Simulation summary

| compound | space group | system | method | remark | result |
|---|---|---|---|---|---|
| K2MgH4 | I4/mmm | (001) plane strained biaxially by +3.6%, remaining dimensions unchanged | PBEsol | - | E_strained − E_unstrained 7.229 meV/atom; ⟨σ∥⟩ (tension positive) 1.930 GPa |
| cubic BaTiO3 | Pm-3m | +1% [001] uniaxial strain | PET-MAD-S 1.6+D3(BJ) (machine-learned potential) | - | E_strained − E_unstrained 0.982 meV/atom; applied uniaxial stress (σ > 0 for tension) 2.473 GPa |
| Ge3Si5 | P3m1 | (0001) biaxial strain, ε = -2% | PBE | - | E_strained − E_unstrained 11.19 meV/atom; ⟨σ∥⟩ (tension positive) -4.263 GPa |
| Li2AgSb | Cmcm | +2.4% biaxial strain in the (001) plane | PET-MAD-S 1.6 (machine-learned potential) | - | E_strained − E_unstrained 3.635 meV/atom; ⟨σ∥⟩ (tension positive) 1.112 GPa |
| In2GaAlSb4 | Pm | (100) biaxial strain, ε = +1.6% | PBEsol | - | E_strained − E_unstrained 3.090 meV/atom; ⟨σ∥⟩ (tension positive) 0.948 GPa |
| CsSnBrI2 perovskite | P4/mmm | (001) biaxial strain, ε = -1.5% | PET-OMAD-S (machine-learned potential) | - | E_strained − E_unstrained 2.978 meV/atom; ⟨σ∥⟩ (tension positive) -0.769 GPa |
| InAlO3 | R32 | +2.25% uniaxial strain along [0001], other dimensions held | SevenNet-0 (machine-learned potential) | - | E_strained − E_unstrained 4.420 meV/atom; applied uniaxial stress (σ > 0 for tension) 5.707 GPa |
| antiperovskite Ti3AlN | - | (001) biaxial strain, ε = +0.75% | MACE-MPA-0 (machine-learned potential) | - | E_strained − E_unstrained 1.314 meV/atom; ⟨σ∥⟩ (tension positive) 1.971 GPa |
| Ti3VO8 | C2/m | +1.5% biaxial strain in the (100) plane | MACE-MPA-0 (machine-learned potential) | - | E_strained − E_unstrained 4.346 meV/atom; ⟨σ∥⟩ (tension positive) 4.376 GPa |
| SiGe5N8 | Cc | (001) biaxial strain, ε = -1.6% | PET-OMat-S (machine-learned potential) | - | E_strained − E_unstrained 7.164 meV/atom; ⟨σ∥⟩ (tension positive) -5.829 GPa |
| Ba2CuCrF8 | Fmmm | (100) plane strained biaxially by +1.5%, remaining dimensions unchanged | PET-OMat-S (machine-learned potential) | - | E_strained − E_unstrained 3.074 meV/atom; ⟨σ∥⟩ (tension positive) 1.812 GPa |
| wurtzite CuI | - | +2% [0001] uniaxial strain | LDA | - | E_strained − E_unstrained 2.223 meV/atom; applied uniaxial stress (σ > 0 for tension) 1.396 GPa |
| Au4O3S3 | C2 | +3% biaxial strain in the (001) plane | LDA | - | E_strained − E_unstrained 10.16 meV/atom; ⟨σ∥⟩ (tension positive) 3.445 GPa |
| LiZrNbAg | Pmm2 | (100) plane strained biaxially by +2%, remaining dimensions unchanged | PBEsol+D3(BJ)-ATM | doubtful | E_strained − E_unstrained 9.642 meV/atom |
| ZrTiS2Se2 | - | 2D sheet, uniaxial ε = +2% along the shortest lattice translation | PBE | - | E_strained − E_unstrained 2.693 meV/atom; uniaxial stress (tension positive) 1.219 N/m |
| Y2InGaO6 | P-6m2 | +3.6% [11-20]/[0001] shear strain | MACE-MPA-0 (machine-learned potential) | - | E_strained − E_unstrained 4.719 meV/atom; σ_shear 3.044 GPa |
| rutile SnO2 | P42/mnm | -3% biaxial strain in the (001) plane | PW91 | - | E_strained − E_unstrained 18.37 meV/atom; ⟨σ∥⟩ (tension positive) -7.705 GPa |
| L10 NiFe | P4/mmm | +0.8% uniaxial strain along [001] | EAM (force field) | - | E_strained − E_unstrained 0.152 meV/atom; applied uniaxial stress (σ > 0 for tension) 0.576 GPa |
| cubic perovskite BaZrO3 | - | +1.5% [001]/[110] shear strain | PET-OMAD-S (machine-learned potential) | - | E_strained − E_unstrained 0.845 meV/atom; σ_shear 1.222 GPa |
| ZrSi5N8 | Pm | (010) plane strained biaxially by +3%, remaining dimensions unchanged | PBE | - | E_strained − E_unstrained 30.45 meV/atom; ⟨σ∥⟩ (tension positive) 13.34 GPa |
| BiSbSe2Te | R3m | -1% [1-100] uniaxial strain | PBE+D3(BJ) | - | E_strained − E_unstrained 0.546 meV/atom; applied uniaxial stress (σ > 0 for tension) -0.599 GPa |
| MgHgZn2S4 | P3m1 | -2.4% biaxial strain in the (0001) plane | PBE | - | E_strained − E_unstrained 9.209 meV/atom; ⟨σ∥⟩ (tension positive) -2.699 GPa |
| In2Ga3AlP6 | Cm | +3% uniaxial strain along [010], other dimensions held | PET-OMAD-S (machine-learned potential) | - | E_strained − E_unstrained 7.450 meV/atom; applied uniaxial stress (σ > 0 for tension) 3.557 GPa |
| NbWTe4 | Pmn21 | +2.4% biaxial strain in the (100) plane, other dimensions held | PBE+D3(BJ) | doubtful | E_strained − E_unstrained 11.32 meV/atom |